Simulation summary

- orthorhombic hafnia (space group No. 29), Sr–C complex (SrHf–CO), charge state +1, 3-fold coordinated O site, C1 symmetry: r²SCAN ⟨d(C–O)⟩ over 2 O neighbors of the defect C 1.401 angstrom, total spin moment m_spin 1 Bohr magnetons
- alpha-aluminum oxide, Si–C complex (SiAl–CAl), defect charge -1, C1 point symmetry: PBEsol at r²SCAN's lattice ⟨d(C–O)⟩ over 2 O neighbors of the defect C 1.430 angstrom, ⟨d(Si–O)⟩ over 3 O neighbors of the defect Si 1.624 angstrom
- HfZrO4 (space group Pc), C on O's site next to Y on Hf's site, polar orthorhombic phase, Hf and Zr in alternate (001) planes, charge +1, at a 3-fold site of O, C1 symmetry: r²SCAN ⟨d(C–O)⟩ over 2 O neighbors of the defect C 1.501 angstrom, total spin moment m_spin 0 Bohr magnetons
- baddeleyite (zirconium dioxide), Ge–C complex (GeZr–CO), charge state +4, 3-fold coordinated O site, C1 symmetry: RPBE at r²SCAN's lattice ⟨d(C–O)⟩ over 2 O neighbors of the defect C 1.279 angstrom